Calculated properties

* monoclinic NiPt₂CoSi₄ in Pm, Al_Ni defect, 1 out of 4: PBE lattice parameter along the a axis 5.342 angstrom, lattice parameter b 3.505 angstrom, unit cell dimension c 5.930 angstrom, average distance from the dopant site to its 10 nearest neighbors 2.617 angstrom, ΔV/V (per-atom volumes) 1.618 %